At the hybrid DFT (HSE06) level, CaIr(BO₃)₂ in R3̄ shows a calculated lowest direct bandgap of 1.93 eV.